## reduced-density amorphous InGaZnO4 (ρ = 4.75 g cm⁻³), O atom (bonded to 1 In, 1 Ga and 1 Zn; 3.24 Å from the defect) at an O vacancy holding one H (charge -1; as H on metal; the missing O was bonded to 2 In and 1 Ga; nearest metals Ga at 1.8 Å, In at 2.2 Å, Zn at 2.7 Å, Ga at 3.0 Å and In at 3.2 Å)
r²SCAN results
remark: not checked against measurements; a learned potential made the glass; it may ionize in a larger cell; metals trap two of the electrons, and in HSE06 such forms are almost never as stable as charge +1; without the cell's charged background, about 0.2 eV higher per unit of positive charge; with the core hole its sign may differ
initial-state O 1s binding-energy shift (relative to its element's mean in the defect-free film): 0.11 eV
initial-state O 1s binding-energy shift (relative to the same atom without the defect): -0.10 eV

## amorphous oxide of In and Ga in the atomic ratio 1:2, O atom (bonded to 2 In and 2 Ga; to 2 In and 1 Ga without the defect; 2.96 Å from the defect) at interstitial H (charge -1; as a hydroxyl; nearest metals Ga at 2.3 Å, Ga at 2.5 Å, In at 2.7 Å, Ga at 2.9 Å and In at 3.1 Å)
r²SCAN results
remark: not checked against measurements; a learned potential made the glass; metals trap two of the electrons, and in HSE06 such forms are almost never as stable as charge +1; without the cell's charged background, about 0.2 eV higher per unit of positive charge; with the core hole its sign may differ
initial-state O 1s binding-energy shift (relative to its element's mean in the defect-free film): -0.53 eV
initial-state O 1s binding-energy shift (relative to the same atom without the defect): -0.16 eV

## a-InGaZnO (In:Ga:Zn = 1:1:2), O atom (bonded to 1 In and 2 Zn; to 1 In and 3 Zn without the defect; 2.52 Å from the defect) at an O vacancy holding one H (charge +1; as H on metal; the missing O was bonded to 2 In and 2 Zn; nearest metals In at 1.9 Å, Zn at 2.5 Å, In at 2.6 Å, Zn at 3.0 Å and Zn at 3.4 Å)
r²SCAN results
remark: not checked against measurements; a learned potential made the glass; without the cell's charged background, about 0.2 eV higher per unit of positive charge; with the core hole its sign may differ
initial-state O 1s binding-energy shift (relative to its element's mean in the defect-free film): -0.37 eV
initial-state O 1s binding-energy shift (relative to the same atom without the defect): -0.20 eV

## a-InGaZnO (In:Ga:Zn = 4:1:1), O atom (bonded to 1 In, 1 Ga and 1 Zn; 3.08 Å from the defect) at an O vacancy (charge 0; the missing O was bonded to 1 In, 1 Ga and 2 Zn; nearest metals Ga at 1.6 Å, In at 1.7 Å, Zn at 2.4 Å, Zn at 2.5 Å and Zn at 3.5 Å)
r²SCAN results
remark: not checked against measurements; a learned potential made the glass; with the core hole its sign may differ
initial-state O 1s binding-energy shift (relative to its element's mean in the defect-free film): -0.04 eV
initial-state O 1s binding-energy shift (relative to the same atom without the defect): -0.18 eV

## a-InGaZnO (In:Ga:Zn = 2:2:1), O atom (bonded to 2 In and 1 Ga; 3.59 Å from the defect) at interstitial H (charge +1; as a hydroxyl; nearest metals Ga at 2.4 Å, Zn at 2.6 Å, In at 2.7 Å, Ga at 2.8 Å and In at 2.9 Å)
r²SCAN results
remark: not checked against measurements; a learned potential made the glass; without the cell's charged background, about 0.2 eV higher per unit of positive charge; with the core hole its sign may differ
initial-state O 1s binding-energy shift (relative to its element's mean in the defect-free film): -0.04 eV
initial-state O 1s binding-energy shift (relative to the same atom without the defect): 0.15 eV

## amorphous In-Ga oxide (In:Ga = 1:1), O atom (bonded to 2 In and 2 Ga; 3.01 Å from the defect) at an O vacancy holding one H (charge -1; as H on metal; the missing O was bonded to 1 In and 2 Ga; nearest metals Ga at 1.9 Å, Ga at 2.0 Å, In at 2.2 Å, In at 3.1 Å and Ga at 3.2 Å)
r²SCAN results
remark: not checked against measurements; a learned potential made the glass; it may ionize in a larger cell; metals trap two of the electrons, and in HSE06 such forms are almost never as stable as charge +1; without the cell's charged background, about 0.2 eV higher per unit of positive charge; with the core hole its sign may differ
initial-state O 1s binding-energy shift (relative to its element's mean in the defect-free film): 0.07 eV
initial-state O 1s binding-energy shift (relative to the same atom without the defect): -0.04 eV

## amorphous In-Ga oxide (In:Ga = 1:5), O atom (bonded to 3 Ga; 2.67 Å from the defect) at an O vacancy holding one H (charge -1; as H on metal; the missing O was bonded to 3 Ga; nearest metals Ga at 2.1 Å, Ga at 2.2 Å, Ga at 2.3 Å, Ga at 3.1 Å and Ga at 3.7 Å)
r²SCAN results
remark: not checked against measurements; a learned potential made the glass; metals trap two of the electrons, and in HSE06 such forms are almost never as stable as charge +1; includes a lasting rearrangement of the glass; without the cell's charged background, about 0.2 eV higher per unit of positive charge; with the core hole its sign may differ
initial-state O 1s binding-energy shift (relative to its element's mean in the defect-free film): 0.10 eV
initial-state O 1s binding-energy shift (relative to the same atom without the defect): 0.04 eV

## a-InGaZnO (In:Ga:Zn = 1:3:2), O atom (bonded to 2 Ga and 1 Zn; 2.83 Å from the defect) at interstitial H (charge -1; as H on metal; nearest metals In at 1.8 Å, Zn at 2.2 Å, Zn at 2.9 Å, Zn at 2.9 Å and Ga at 3.1 Å)
r²SCAN results
remark: not checked against measurements; a learned potential made the glass; usually not the lowest form at this charge; includes a lasting rearrangement of the glass; without the cell's charged background, about 0.2 eV higher per unit of positive charge; with the core hole its sign may differ
initial-state O 1s binding-energy shift (relative to its element's mean in the defect-free film): -0.18 eV
initial-state O 1s binding-energy shift (relative to the same atom without the defect): 0.06 eV

## a-InGaZnO (In:Ga:Zn = 4:2:3), O atom (bonded to 1 In, 1 Ga and 1 Zn; 3.65 Å from the defect) at an O vacancy (charge 0; the missing O was bonded to 2 In and 2 Zn; nearest metals In at 1.7 Å, In at 2.2 Å, Zn at 2.2 Å, Zn at 2.6 Å and In at 3.4 Å)
r²SCAN results
remark: not checked against measurements; a learned potential made the glass; with the core hole its sign may differ
initial-state O 1s binding-energy shift (relative to its element's mean in the defect-free film): -0.45 eV
initial-state O 1s binding-energy shift (relative to the same atom without the defect): -0.07 eV

## amorphous In-Ga-Zn oxide (In:Ga:Zn = 2:1:1), O atom (bonded to 1 In, 1 Ga and 1 Zn; 3.36 Å from the defect) at an O vacancy holding one H (charge -1; as H on metal; the missing O was bonded to 2 In and 2 Zn; nearest metals Zn at 1.5 Å, Zn at 2.1 Å, In at 2.5 Å, In at 2.5 Å and In at 2.9 Å)
r²SCAN results
remark: not checked against measurements; a learned potential made the glass; it may ionize in a larger cell; metals trap two of the electrons, and in HSE06 such forms are almost never as stable as charge +1; includes a lasting rearrangement of the glass; without the cell's charged background, about 0.2 eV higher per unit of positive charge; with the core hole its sign may differ
initial-state O 1s binding-energy shift (relative to its element's mean in the defect-free film): -0.22 eV
initial-state O 1s binding-energy shift (relative to the same atom without the defect): -0.03 eV

## a-InGaZnO (In:Ga:Zn = 3:2:1), O atom (neighbours Ga at 1.83 Å (which has 4 O), In at 2.10 Å (6 O), In at 2.20 Å (6 O)), defect-free, quenched sample 2
r²SCAN results
remark: not checked against measurements; a learned potential made the glass
initial-state O 1s binding-energy shift (relative to its element's mean in the defect-free film): -0.43 eV

## a-InGaZnO (In:Ga:Zn = 1:2:1), O atom (bonded to 1 In, 2 Ga and 1 Zn; 2.91 Å from the defect) at an O vacancy holding one H (charge +1; as H on metal; the missing O was bonded to 3 Ga; nearest metals Ga at 1.7 Å, Ga at 2.7 Å, Zn at 3.2 Å, Ga at 3.3 Å and Zn at 3.5 Å)
r²SCAN results
remark: not checked against measurements; a learned potential made the glass; without the cell's charged background, about 0.2 eV higher per unit of positive charge; with the core hole its sign may differ
initial-state O 1s binding-energy shift (relative to its element's mean in the defect-free film): 0.60 eV
initial-state O 1s binding-energy shift (relative to the same atom without the defect): -0.11 eV

## amorphous In-Ga-Zn oxide (In:Ga:Zn = 5:1:6), O atom (bonded to 1 In and 3 Zn; 2.82 Å from the defect) at interstitial H (charge -1; as H on metal; nearest metals In at 2.1 Å, In at 2.2 Å, In at 2.2 Å, In at 2.9 Å and Zn at 2.9 Å)
r²SCAN results
remark: not checked against measurements; a learned potential made the glass; usually not the lowest form at this charge; without the cell's charged background, about 0.2 eV higher per unit of positive charge; with the core hole its sign may differ
initial-state O 1s binding-energy shift (relative to its element's mean in the defect-free film): 0.44 eV
initial-state O 1s binding-energy shift (relative to the same atom without the defect): 0.15 eV

## a-InGaZnO (In:Ga:Zn = 1:3:6), O atom (bonded to 1 Ga and 3 Zn; 3.84 Å from the defect) at an O vacancy holding one H (charge +1; as H on metal; the missing O was bonded to 1 In, 1 Ga and 1 Zn; nearest metals Ga at 2.0 Å, Zn at 2.3 Å, In at 2.7 Å, Zn at 3.3 Å and Zn at 3.5 Å)
r²SCAN results
remark: not checked against measurements; a learned potential made the glass; includes a lasting rearrangement of the glass; without the cell's charged background, about 0.2 eV higher per unit of positive charge; with the core hole its sign may differ
initial-state O 1s binding-energy shift (relative to its element's mean in the defect-free film): 0.58 eV
initial-state O 1s binding-energy shift (relative to the same atom without the defect): 0.21 eV

## amorphous In-Ga-Zn oxide (In:Ga:Zn = 1:1:4), O atom (bonded to 1 In and 2 Zn; 2.59 Å from the defect) at interstitial H (charge -1; as H on metal; nearest metals Zn at 1.7 Å, Zn at 1.7 Å, In at 2.8 Å, Ga at 3.0 Å and Zn at 3.4 Å)
r²SCAN results
remark: not checked against measurements; a learned potential made the glass; usually not the lowest form at this charge; without the cell's charged background, about 0.2 eV higher per unit of positive charge; with the core hole its sign may differ
initial-state O 1s binding-energy shift (relative to its element's mean in the defect-free film): -0.93 eV
initial-state O 1s binding-energy shift (relative to the same atom without the defect): -0.31 eV

## In2O3 in the amorphous state, O atom (bonded to 4 In; 3.69 Å from the defect) at an O vacancy (charge 0; the missing O was bonded to 3 In; nearest metals In at 1.5 Å, In at 1.8 Å, In at 3.0 Å, In at 3.6 Å and In at 3.7 Å)
r²SCAN results
remark: not checked against measurements; a learned potential made the glass; with the core hole its sign may differ
initial-state O 1s binding-energy shift (relative to its element's mean in the defect-free film): -0.10 eV
initial-state O 1s binding-energy shift (relative to the same atom without the defect): -0.05 eV